Simulation summary

Hf3ZrBi2P2 (P3m1), (11-20) surface, 7.6 Å film / DFT-PBEsol / work function: 4.10 eV
ZrTi6Ge4 (R-3m, no. 166), (0001)-oriented surface, slab thickness = 7.0 Å / vdW-DF2 / work function: 4.81 eV
Pt2Cu, (0001) film, about 13 Å thick, with Ni for the outermost Pt / DFT (LDA) / work function: 5.28 eV
Ti2Pt3Zn2 (R-3m), (0001) surface, 19.9 Å film / r2SCAN+SOC / work function: 4.47 eV
Hf2Zr3Rh3 (Immm), (100) surface, 8.5 Å film / MS-PBEl / work function: 3.75 eV
Ta5Ru6Cu (Immm, no. 71), (001)-oriented surface, slab thickness = 19.7 Å / rev-vdW-DF2 / work function: 5.10 eV
ScRuNiSi2 (I-4m2, no. 119), (100)-oriented surface, slab thickness = 7.7 Å / DFT-PBEsol / work function: 4.54 eV
Ca2Sn2AsP, (110) thin film, approximately 12 Å thick, with Y on the outermost Ca sites / DFT-r2SCAN / work function: 3.74 eV
MgIr2Zn6 (R-3m, no. 166), (11-20)-oriented surface, slab thickness = 7.3 Å / DFT-PBEsol / work function: 4.19 eV
Au3In3Sn2 (Pmm2, no. 25), (110)-oriented surface, slab thickness = 4.8 Å / DFT-PBEsol / work function: 4.54 eV
MoPtNi2 (I4/mmm), (100) surface, 7.5 Å film / mBEEF / work function: 5.01 eV
CoPdGe2Si2 (R3m, no. 160), (11-20)-oriented surface, slab thickness = 5.9 Å / DFT-PBEsol / work function: 4.77 eV
SrPdSb, (11-20) film, about 9 Å thick (on the ordered crystal's own axes) / BLYP / work function: 3.26 eV
Ti2TaW2Mo4 (C2/m, no. 12), (001)-oriented surface, slab thickness = 13.4 Å / DFT-PBEsol / work function: 4.61 eV
Pd6Cu5Ge, (010) thin film, thickness: approx. 13 Å, indexing: ordered cell, substitution: Ni for outermost Cu / DFT-PBEsol / work function: 5.09 eV
BaPd2Ge (P6_3/mmc, no. 194), (11-20)-oriented surface, slab thickness = 6.6 Å / DFT-r2SCAN / work function: 3.02 eV
HfPd2Si2 (I4/mmm, no. 139), (100)-oriented surface, slab thickness = 7.8 Å / DFT-HSE06 / work function: 4.69 eV
Sc4Zn (I4/mmm, no. 139), (101)-oriented surface, slab thickness = 12.7 Å / DFT-r2SCAN / work function: 3.11 eV
VSe5 (Cmcm, no. 63), 2D slab, thickness of 2 layers / r2SCAN+D3(BJ) (remark: doubtful) / work function: 4.60 eV
InAuZrTe3, (010) thin film, thickness: approx. 8 Å, indexing: ordered cell, substitution: Ag for outermost In / MS1 / work function: 4.18 eV
VW8 (I4/mmm), (110) surface, 6.6 Å film / HSEsol / work function: 5.04 eV
Ti2AlN MAX phase, (10-10)-oriented surface, slab thickness = 10.3 Å / DFT (LDA) / work function: 3.73 eV
Hf2Mn3Ge (P6_3/mmc, no. 194), (10-10)-oriented surface, slab thickness = 8.5 Å / DFT-HSE06 (remark: doubtful: the result may owe much to the strain of another method's geometry) / work function: 3.87 eV
TaNb2 (I4/mmm, no. 139), (001)-oriented surface, slab thickness = 9.8 Å / MS-PBEl / work function: 3.51 eV